Simulation summary

- initially bare β-Si3N4(10-10), after adsorbing 4.5 H per nm², 1.32 nm² cell: r²SCAN+rVV10 (remark: a rebuilt layer, which a real surface needn't reach) ΔE_vac vs. the unmodified surface (referenced to the potential deep in the slab) -0.90 eV
- initially adsorbate-free monoclinic ZrO2(001) (restructured, HBr uptake of 0.9 molecules nm⁻²), 1.07 nm² slab cell: RPBE//r²SCAN+rVV10 ΔE_vac vs. the unmodified surface (referenced to the potential deep in the slab) -0.21 eV
- initially bare rutile SnO2(110), after replacing 0.8 O per nm² by 2 F each, 1.29 nm² cell: HSE06//r²SCAN+rVV10 (remark: sensitive to the slab's thickness) ΔE_vac vs. the unmodified surface (referenced to the potential deep in the slab) 0.30 eV
- bare 2×2-reconstructed Si(111) containing adatoms and rest atoms, following chlorine adsorption to 5.2 × 10¹⁴ cm⁻², 1.53 nm² slab cell: RPBE//r²SCAN+rVV10 (remark: a rebuilt layer, which a real surface needn't reach; r2SCAN+rVV10 missed its lab check on level shifts) ΔE_vac vs. the unmodified surface (referenced to the potential deep in the slab) 0.65 eV
- (111) surface of cubic bixbyite Y2O3, initially clean, following adsorption of 6.2 HBr nm⁻², 1.94 nm² slab cell: rev-vdW-DF2//r²SCAN+rVV10 (remark: a rebuilt layer, which a real surface needn't reach) ΔE_vac vs. the unmodified surface (referenced to the potential deep in the slab) 1.04 eV
- Ge(111):Cl with one Cl on every top-layer Ge atom, plus 4.8 adsorbed Cl per nm², 1.25 nm² slab cell: r²SCAN+rVV10 (remark: a rebuilt layer, which a real surface needn't reach; this method missed its lab check on level shifts) ΔE_vac vs. the unmodified surface (referenced to the potential deep in the slab) 0.00 eV
- 4H-SiC(000-1) slab whose top C atoms each carry one H, after adsorbing 3.1 HCl per nm², 0.98 nm² slab cell: HSE06//r²SCAN+rVV10 (remark: a rebuilt layer, which a real surface needn't reach; on the hexagonally stacked one of this polytype's two terraces; r2SCAN+rVV10 missed its lab check on level shifts) ΔE_vac vs. the unmodified surface (referenced to the potential deep in the slab) 0.92 eV
- initially bare α-Al2O3(1-102), after replacing 8.2 O per nm² by 2 F each, 1.22 nm² cell: RPBE//r²SCAN+rVV10 (remark: a rebuilt layer, which a real surface needn't reach) ΔE_vac vs. the unmodified surface (referenced to the potential deep in the slab) 2.16 eV
- diamond(111), with one H on each top C atom, after replacing 13.7 H per nm² by Cl, 0.88 nm² slab cell: RPBE//r²SCAN+rVV10 (remark: r2SCAN+rVV10 missed its lab check on level shifts; this coverage is unstable against its neighbours, or a lower structure was missed) ΔE_vac vs. the unmodified surface (referenced to the potential deep in the slab) 3.28 eV
- initially bare tetragonal SrTiO3(001), SrO-ended, after adsorbing 14.9 HCl per nm², 1.21 nm² cell: HSE06//r²SCAN+rVV10 (remark: a lower structure may exist; a rebuilt layer, which a real surface needn't reach) ΔE_vac vs. the unmodified surface (referenced to the potential deep in the slab) 4.34 eV
- α-quartz SiO2(10-10) with 7.6 vicinal silanols per nm², after replacing 0.8 OH per nm² by F, 1.31 nm² slab cell: r²SCAN+rVV10 ΔE_vac vs. the unmodified surface (referenced to the potential deep in the slab) 0.09 eV
- initially clean rutile GeO2(110) with 0.9 adsorbed HCl molecules per nm², 1.07 nm² slab cell: HSE06//r²SCAN+rVV10 (remark: sensitive to the slab's thickness) ΔE_vac vs. the unmodified surface (referenced to the potential deep in the slab) -0.13 eV
- Cl-passivated Si0.5Ge0.5(100)-2×1 (1 Cl/dimer atom) at an added O coverage of 13.1 atoms nm⁻², 1.23 nm² slab cell: r²SCAN+rVV10 (remark: a rebuilt layer, which a real surface needn't reach; one random arrangement of the alloy; this method missed its lab check on level shifts) ΔE_vac vs. the unmodified surface (referenced to the potential deep in the slab) -0.18 eV
- clean InP(110) surface after uptake of 2.7 F atoms/nm², 1.47 nm² slab cell: HSE06//r²SCAN+rVV10 (remark: a rebuilt layer, which a real surface needn't reach; r2SCAN+rVV10 missed its lab check on level shifts) ΔE_vac vs. the unmodified surface (referenced to the potential deep in the slab) 1.11 eV
- reconstructed, F-bearing fluorinated wurtzite ZnO(10-10) after substitution of F for O (3.0 O sites per nm², 2 F per site), 1.34 nm² slab cell: HSE06//r²SCAN+rVV10 (remark: a rebuilt layer, which a real surface needn't reach) ΔE_vac vs. the unmodified surface (referenced to the potential deep in the slab) 0.43 eV
- initially clean monoclinic WO3(001) with 2.8 HCl per nm² adsorbed, 1.08 nm² slab cell: HSE06//r²SCAN+rVV10 ΔE_vac vs. the unmodified surface (referenced to the potential deep in the slab) 0.17 eV